Calculated properties

An interstitial O atom adjacent to P incorporated on the Si sublattice in 4H-silicon carbide [P63mc, #186] (4H polytype, charge 0, spin 1/2, on the hexagonal site of Si, about Cs symmetry, nucleus: C with 1 P at 1.81 Å and 3 Si at 1.90 Å, 1.81 Å from the atom with the most spin, mean of 2 alike) was studied in hybrid DFT (HSE06) (remark: this charge is never the stable one), where its smallest-magnitude principal value of the ¹³C hyperfine tensor equals 53.0 MHz, its ¹³C hyperfine principal value A_2 (intermediate in magnitude) equals 53.7 MHz, its largest-magnitude principal value of the ¹³C hyperfine tensor equals 63.3 MHz and its core spin-polarisation contribution to the ¹³C Fermi contact term equals -1.43 MHz.
Within hybrid DFT (HSE06), an interstitial N atom in cubic diamond (carbon) (charge 0, spin 1/2, about C2v symmetry, nucleus: C with 4 C at 1.56 to 1.60 Å, 2.54 Å from the atom with the most spin, mean of 2 alike) is found to have a smallest-magnitude principal value of the ¹³C hyperfine tensor of 7.91 MHz, a ¹³C hyperfine principal value A_2 (intermediate in magnitude) of 8.32 MHz, a largest-magnitude principal value of the ¹³C hyperfine tensor of 11.1 MHz and a core spin-polarisation contribution to the ¹³C Fermi contact term of 0.36 MHz.